Crystal	Case	Functional	Remark	Core-level S 2p3/2 binding-energy shift (relative to S bonded to 2 C in gaseous thiophene, after adding the adsorbate-free surface's work function) [eV]
Ru(0001), with a quarter layer of O in hcp hollows (2×2)	S atom (bonded to 2 C, and to Ru of the surface) of intact adsorbed thiophene, coverage 0.99 per nm²	RPBE ΔSCF on r2SCAN+rVV10 geometries	not checked against measurements; partly dissociated, with a bond stretched by over 18%; a bond of the surface opens	-2.29